Simulation summary

With PBEsol, we obtain for As2Nb5V in P-4m2, #115 a density of states within about 0.4 eV of the Fermi level of 0.602 states/eV per atom and an energy of mixing from V3As and Nb3As in the Pm-3n structure of 35.48 meV/atom.
Calculations on Hf at the Ti position in C54 Si2Ti (1-in-12 replacement) with LDA yield a density of states within about 0.4 eV of the Fermi level of 0.364 states/eV per atom.